First-principles data

CdHgAsBr (space group No. 51), isolated sheet, 2 layers | HISS+SOC | EA 3.95 eV
Sr<sub>2</sub>YSbO<sub>6</sub> (space group No. 148), (11-20) surface plane, 8.8 Å film | DFT (PBEsol) | EA 3.39 eV
FrLuS<sub>2</sub> (francium lutetium sulfide), (11-20) surface slab, about 8 Å thick (on the ordered crystal's own axes), with Cs for the outermost Fr | SG4 | EA 1.70 eV
KGaH<sub>2</sub> (potassium gallium hydride) (space group No. 63), (001) surface plane, 9.0 Å film | HISS | EA 2.25 eV
SrHOI (space group P63mc), (11-20) surface, 4.2 Å film | r2SCAN meta-GGA | EA 1.67 eV
Bi2Sb2Se3Te3 (space group P2/m), sheet, 2 layers | HSE06+D3 | EA 4.78 eV
Sc<sub>2</sub>Ga<sub>3</sub>AlN<sub>6</sub> (scandium gallium aluminum nitride) (space group No. 65), (010) surface plane, 12.8 Å film | sX-LDA | EA 3.16 eV
Rb2PdH4 (space group P42/mnm), (100) surface, 5.8 Å film | AM05 | EA 0.69 eV
ordered KHgAs<sub>0.5</sub>Sb<sub>0.5</sub> (space group No. 156), (11-20) surface plane, 9.3 Å film | vdW-DF3-opt2 | EA 3.36 eV
SrSiV<sub>2</sub>O<sub>8</sub> (space group No. 147), (10-10) surface plane, 4.6 Å film | HSE06 hybrid DFT | EA 4.64 eV
Sr<sub>2</sub>NiO<sub>3</sub>Cl, (100) surface slab, about 8 Å thick, with Mn for the outermost Ni | DFT-LDA | EA 3.91 eV
MgSe<sub>2</sub> (magnesium selenide) (space group No. 12), (010) surface plane, 8.9 Å film | HSE06 hybrid DFT | EA 4.59 eV